First-principles data

With optB88-vdW//r2SCAN+rVV10, we obtain for chlorotrimethylsilane adsorbed on W(110) (clean surface) (lateral cell area: 1.13 nm²) (remark: not checked against measurements) an energy change on adsorption of the intact molecule (negative if bound) of -0.73 eV.
With rev-vdW-DF2//r2SCAN+rVV10, we obtain for Hf(NO3)4 adsorbed on a full inhibitor layer of acetic acid (bound by AcOH → C2H3O2* + ½ H2; 7.6 per nm²) on Ru(0001) (clean surface) (lateral cell area: 1.57 nm²) (remark: not checked against measurements; the adsorbed precursor is ionized, so this holds only at about one per cell) an energy change on adsorption of the intact molecule (negative if bound) of -0.84 eV.
Calculations on tricarbonyl(trimethylenemethane)ruthenium adsorbed on a full inhibitor layer of acetic acid (bound by AcOH + OH* → C2H3O2* + H2O; 3.4 per nm²), less one molecule per cell, on amorphous SiO2 with 4.1 OH per nm² (1.45 nm² cell) with r2SCAN+rVV10 (remark: not checked against measurements; one patch of a glass that a learned potential made; the slab has a lower form) yield an energy change on adsorption of the intact molecule (negative if bound) of -0.65 eV.
With ωB97M-V//r2SCAN+rVV10, we obtain for bis(ethylcyclopentadienyl)ruthenium adsorbed on a full inhibitor layer of 2,2,6,6-tetramethyl-3,5-heptanedione (enol) (bound by Hthd + NH2* → C11H19O2* + NH3; 1.7 per nm²), less one molecule per cell, on amorphous Si3N4 with 4.3 NH2 and 4.3 NH per nm² (1.16 nm² cell) (remark: not checked against measurements; crowded by its periodic images; one patch of a glass that a learned potential made; the reference layer relaxed to a lower form; the slab has a lower form) an energy change on adsorption of the intact molecule (negative if bound) of -1.21 eV.
With optB88-vdW//r2SCAN+rVV10, we obtain for pentakis(dimethylamido)tantalum adsorbed on TiN (100), bare (lateral cell area: 1.16 nm²) (remark: not checked against measurements; crowded by its periodic images) an energy change on adsorption of the intact molecule (negative if bound) of -1.79 eV.
With optB88-vdW//r2SCAN+rVV10, we obtain for tetrakis(dimethylamido)hafnium adsorbed on a full inhibitor layer of bis(dimethylamino)dimethylsilane (bound by SiMe2(NMe2)2 + H* → SiC4H12N* + C2H7N; 1.7 per nm²) on amorphous HfO2 with 6.7 OH per nm² (1.19 nm² cell) (remark: not checked against measurements; one patch of a glass that a learned potential made) an energy change on adsorption of the intact molecule (negative if bound) of -1.16 eV.